DFT results

## Au$_{2}$CuNi (space group P4/mmm)
r2SCAN meta-GGA results
calculated density: 15.10 g/cm3
crystal binding energy relative to isolated atoms: 3.82 eV per atom
total density of states (TDOS) at E$_{F}$: 0.44 per eV per atom

## CdTeZr$_{2}$ (space group Fm$\bar{3}$m)
r2SCAN+rVV10 results
calculated density: 8.05 g/cm3
energy above the convex hull of competing phases: 360 meV/atom
crystal binding energy relative to isolated atoms: 4.21 eV per atom
total density of states (TDOS) at E$_{F}$: 0.92 per eV per atom

## Ca$_{2}$LiPt$_{2}$ (space group Immm)
PBEsol, harmonic results
lowest zone-centre optic phonon wavenumber calculated with PBEsol (negative when imaginary): 89 cm⁻¹
GGA-PBEsol frequency of the top Gamma-point phonon excluding the LO shift: 443 cm⁻¹
PBEsol-calculated frequency of the lowest-lying cell-doubling phonon (negative for an unstable mode): 49 cm⁻¹
GGA-PBEsol frequency of the leading phonon instability (negative, 0 if absent): 0 cm⁻¹
upper edge of the PBEsol phonon spectrum: 455 cm⁻¹
average phonon frequency (PBEsol): 172 cm⁻¹

## Br$_{4}$Gd$_{2}$O$_{2}$Sn (space group P$\bar{3}$m1)
r2SCAN+rVV10 results
mean atomic volume: 25.0 Å^3/atom

## CaH$_{2}$ (space group P4/nmm)
r2SCAN meta-GGA results
calculated density: 1.93 g/cm3
crystal binding energy relative to isolated atoms: 2.90 eV per atom
lab value: CaH2 (Pnma): cohesive energy = 2.75 eV per atom; CaH2 (orthorhombic, Pnma): density = 1.9 g/cm³ (calculated from unit cell)

## BiF$_{4}$K (space group P2$_{1}$/m)
r2SCAN meta-GGA results
total magnetic moment per atom: 0.00 μB per atom

## AsK$_{3}$O$_{4}$ (space group Pnma)
HSE06 hybrid DFT results
theoretical VBM–CBM gap: 5.40 eV

## LuTaW$_{4}$ (space group F$\bar{4}$3m)
PBEsol with the coupling to phonons results
electronic heat capacity coefficient γ$_{el}$: 6.11 mJ/(mol K²)

## tetragonal YLiRb₂Br₆ (space group I4/m, #87)
r2SCAN meta-GGA results
frequency of the highest optical mode at q = 0 neglecting LO–TO splitting: 226 cm⁻¹
Raman shift of the strongest line from 120 to 400 cm⁻¹: 175 cm⁻¹
dS/dΩ of the strongest Raman line within 120–400 cm⁻¹: 60.1 10⁻⁹ per cm and steradian
total Raman scattering efficiency in the 120–400 cm⁻¹ range (excluding LO modes): 65.6 10⁻⁹ per cm and steradian
Raman area ratio A$_{peak}$/A$_{total}$ (strongest peak within 120–400 cm⁻¹ over full spectrum): 27 %

## AlBW (space group Cmcm)
PBEsol, Reuss's bound at 300 K results
Reuss lower bound on the bulk modulus at T = 300 K from GGA-PBEsol: 228.8 GPa

## N$_{4}$NaScTi$_{2}$ (space group R$\bar{3}$m)
r2SCAN, of the electrons alone, at long wavelengths results
n: 3.053
double refraction: 0.983

## KNbB2O6 (space group Cc)
r2SCAN meta-GGA results
theoretical VBM–CBM gap: 4.24 eV